Calculated properties

We ran optB88-vdW on ScVBr6 (#162) (+1% uniaxial deformation along [1-100]) and found that its density of states within about 0.2 eV of the Fermi energy is 0.737 states/eV per atom, its DOS spin polarization near EF is 100 % and its max. atomic spin moment ms is 1.900 μ_B.

When TiNbN2 (#187) (fixed TiMoN2 cell) is calculated with GGA-PBEsol, the calculated energy band gap is 0.00 eV.

When TiGeSiO6 (#3) (-3.6% strain along [001], no Poisson relaxation) is calculated with mBJ (remark: doubtful), the orientationally averaged effective hole mass (harmonic average) is 3.140 m0.

When a 2D sheet of ZnSnBr6 (both in-plane lattice constants changed by +1%) is calculated with r²SCAN, the electron affinity (EA) is 4.98 eV.